First-principles data

When gold on the aluminum site in MnAl12 (space group Im-3) (x_Au = 2.08%) is calculated with SCAN+rVV10, the near-Fermi-level density of states (DOS, window half-width ≈ 0.4 eV) is 0.298 states/eV per atom.
When a neutral rhodium vacancy in Sc3Rh2Ag (space group P4/mmm) (24 atoms/cell) is calculated with HSE06, the near-Fermi-level density of states (DOS, window half-width ≈ 0.4 eV) is 0.521 states/eV per atom.
When CaMg5Ga2 (space group Immm) is calculated with AM05, the near-Fermi-level density of states (DOS, window half-width ≈ 0.4 eV) is 0.389 states/eV per atom.
We ran PBEsol on La2TiIr3Si4 (space group C222) and found that its near-Fermi-level density of states (DOS, window half-width ≈ 0.4 eV) is 0.646 states/eV per atom.
We ran HSE12 on arsenic on the selenium site (site 1 of 4) in TiZr2TaSe8 (space group C2/m) (1/16 substitution) and found that its near-Fermi-level density of states (DOS, window half-width ≈ 0.4 eV) is 0.215 states/eV per atom.
When tantalum on the niobium site in Hf2NbSb (space group P4/mmm) (1/8 substitution) is calculated with OFR2, the near-Fermi-level density of states (DOS, window half-width ≈ 0.4 eV) is 0.650 states/eV per atom.
When rhodium on the iridium site in Mn4IrCoSi2 (space group P-4m2) (1/4 substitution) is calculated with r2SCAN (remark: doubtful), the near-Fermi-level density of states (DOS, window half-width ≈ 0.4 eV) is 0.526 states/eV per atom, the electron spin polarization in an energy window around EF is 34.05 %, the net spin magnetic moment per cell is 19.4 Bohr magnetons and the largest on-site spin moment is 3.325 Bohr magnetons.
We ran r2SCAN on copper on the zinc site (site 2 of 3) in Ba2Au3Zn4Sn (space group C222) (1/12 substitution) and found that its near-Fermi-level density of states (DOS, window half-width ≈ 0.4 eV) is 0.457 states/eV per atom.
We ran LDA on arsenic on the antimony site (next to 2 Mo, 3 Sb and 1 V) in VMoSb4 (space group Cm) (1/24 substitution) and found that its near-Fermi-level density of states (DOS, window half-width ≈ 0.4 eV) is 0.543 states/eV per atom.
When a neutral rhodium vacancy in ZrRhZnIn (space group F-43m) (32 atoms/cell) is calculated with AM05, the near-Fermi-level density of states (DOS, window half-width ≈ 0.4 eV) is 0.419 states/eV per atom.
We ran PBEsol on antimony on the cobalt site in A15 V3Co (1/8 substitution) and found that its near-Fermi-level density of states (DOS, window half-width ≈ 0.4 eV) is 1.120 states/eV per atom.
We ran r2SCAN on silicon on the bismuth site in GeBiTe3 (space group P2_1/m) (x_Si = 12.5%) and found that its near-Fermi-level density of states (DOS, window half-width ≈ 0.4 eV) is 0.459 states/eV per atom.
When a neutral Hf vacancy in Hf2IrAl3 (space group R-3m) (24-atom cell) is calculated with PBEsol, the near-Fermi-level density of states (DOS, window half-width ≈ 0.4 eV) is 0.652 states/eV per atom.
When TaCo4Ag (space group F-43m) is calculated with PBEsol, the near-Fermi-level density of states (DOS, window half-width ≈ 0.4 eV) is 1.291 states/eV per atom, the electron spin polarization in an energy window around EF is -46.49 % and the largest on-site spin moment is 0.836 Bohr magnetons.
We ran LDA (VWN) on hafnium on the titanium site (14-fold site) in ordered TiFe2Al0.5Ga0.5 (space group Pmma) (x_Hf = 25%) and found that its near-Fermi-level density of states (DOS, window half-width ≈ 0.4 eV) is 0.991 states/eV per atom, its electron spin polarization in an energy window around EF is -40.27 %, its net spin magnetic moment per cell is 6.038 Bohr magnetons and its largest on-site spin moment is 1.089 Bohr magnetons.
We ran optPBE-vdW on Bi substituting for Te (site 3 of 3) in TiPt2Se3Te3 (space group P3m1) (1 in 12) and found that its near-Fermi-level density of states (DOS, window half-width ≈ 0.4 eV) is 0.508 states/eV per atom, its electron spin polarization in an energy window around EF is 20.38 %, its net spin magnetic moment per cell is 1.311 Bohr magnetons and its largest on-site spin moment is 0.320 Bohr magnetons.
We ran r2SCAN on platinum on the palladium site (site 3 of 3) in HfPd3Te7Se (space group P3m1) (1/9 substitution) and found that its near-Fermi-level density of states (DOS, window half-width ≈ 0.4 eV) is 0.406 states/eV per atom.
When a neutral Pt-on-Fe antisite (next to 12 Fe and 2 Pt) in Fe8Pt (space group I4/mmm) (27-atom cell) is calculated with optPBE-vdW, the near-Fermi-level density of states (DOS, window half-width ≈ 0.4 eV) is 0.893 states/eV per atom, the electron spin polarization in an energy window around EF is -15.03 %, the net spin magnetic moment per cell is 60.61 Bohr magnetons and the largest on-site spin moment is 2.623 Bohr magnetons.
When mercury on the gold site in Ca2AuCuP2 (space group P-6m2) (1/4 substitution) is calculated with LDA, the near-Fermi-level density of states (DOS, window half-width ≈ 0.4 eV) is 0.325 states/eV per atom.
We ran r2SCAN on cadmium on the aluminum site (next to 6 Al, 4 Pt and 4 Rh) in RhPtNiAl3 (space group P4mm) (1/12 substitution) and found that its near-Fermi-level density of states (DOS, window half-width ≈ 0.4 eV) is 0.357 states/eV per atom.
We ran vdW-DF2 on the neutral hydrogen interstitial in BaPdRhGe2 (space group I-4m2) (25 atoms/cell) and found that its near-Fermi-level density of states (DOS, window half-width ≈ 0.4 eV) is 0.577 states/eV per atom.
When V9Se8 (space group P1) is calculated with r2SCAN, the near-Fermi-level density of states (DOS, window half-width ≈ 0.4 eV) is 0.586 states/eV per atom.
We ran r2SCAN on the neutral calcium self-interstitial in Ca2Ni2GaC (space group Immm) (24 atoms/cell) and found that its near-Fermi-level density of states (DOS, window half-width ≈ 0.4 eV) is 0.419 states/eV per atom.
We ran r2SCAN on tungsten on the niobium site in ZrTaNb2 (space group P4/mmm) (x_W = 12.5%) and found that its near-Fermi-level density of states (DOS, window half-width ≈ 0.4 eV) is 1.392 states/eV per atom.